Computed values

Cu2MgSiSe4 (No. 31), neutral Se vacancy defect (VSe), in the selenium-rich limit / DFT (r2SCAN) / defect formation energy: 2.91 eV
Cu3PSe3S (No. 8), neutral Cu vacancy defect (VCu), in the copper-rich limit / DFT (r2SCAN) / defect formation energy: 0.05 eV
Cu9Ta16O48 (No. 69), neutral O vacancy defect (VO), in the oxygen-rich limit / DFT (r2SCAN) / defect formation energy: 4.03 eV
Ca3AlAs3 (No. 62), neutral Al vacancy defect (VAl), in the aluminum-rich limit / DFT (r2SCAN) / defect formation energy: 3.37 eV
HoPtSb (F-43m), neutral Pt vacancy, Pt-rich / DFT (r2SCAN) / defect formation energy: 1.86 eV
Bi4Ir6O19 (No. 197), neutral O vacancy defect (VO), in the oxygen-rich limit / DFT (r2SCAN) / defect formation energy: 2.16 eV
spinel ZnSc2S4, neutral S vacancy defect (VS), in the sulfur-rich limit / r2SCAN+rVV10 / defect formation energy: 3.13 eV
Sr2MgTeO6 (No. 12), neutral O vacancy defect (VO), in the oxygen-rich limit / hybrid DFT (HSE06) / defect formation energy: 3.58 eV
Sc2TiPt3 (No. 71), neutral Pt vacancy defect (VPt), in the platinum-rich limit / DFT (r2SCAN) / defect formation energy: 2.64 eV
Dy2Pd4Ga3 (Cmce), neutral Ga vacancy, Ga-rich / DFT (r2SCAN) / defect formation energy: 1.47 eV
ordered Mg0.5Hg0.5S (No. 122), neutral S vacancy defect (VS), in the sulfur-rich limit / hybrid DFT (HSE06) / defect formation energy: 2.44 eV
ordered AlSb0.125As0.875 (No. 216), neutral Al vacancy defect (VAl), in the aluminum-rich limit / DFT (r2SCAN) / defect formation energy: 3.71 eV